NaLi2ICl6 [P1] was studied in r2SCAN+rVV10, where its energy above hull equals 76 meV/atom, its cohesive energy equals 2.72 eV/atom, its density equals 2.47 g/cm³ and its formation energy with spin-orbit coupling equals -1.347 eV/atom.